Computed values

When the initial uptake of methoxo(methyl)bis(methylcyclopentadienyl)hafnium after the inhibitor acetylacetone (enol) (100 Pa; a layer with a one-molecule gap in each cell wherever it stays) on W(110) (bare) against a-Si3N4 terminated by NH2 at 4.3 per nm² and NH at 4.3 per nm² (precursor at 10 Pa) is calculated with transition-state theory on r²SCAN+rVV10 (no better than guessing on published processes) (remark: this method missed its lab check on sticking probabilities; first steps on ideal surfaces, not a film's selectivity; one patch of a glass that a learned potential made; the limits are for a further step that takes 1 s or no time; the slab has a lower form; this approach missed its lab check on selectivity; uptake on W(110) may be too low), the log10 uptake-rate ratio, W(110) over Si3N4, at 250 °C (lower bound) is -6.3, the log10 uptake-rate ratio, W(110) over Si3N4, at 350 °C (lower bound) is -7.2, the upper bound of log_10(r_W(110)/r_Si3N4), r = uptake rate, at 250 °C is 8.6 and the upper bound of log_10(r_W(110)/r_Si3N4), r = uptake rate, at 350 °C is 5.9.